| crystal | symmetry | functional | formation energy from the elements [eV/atom] |
|---|---|---|---|
| tetragonal Pt9Mn2Mg | P4/mmm, tetragonal | DFT (r2SCAN) | -0.57 |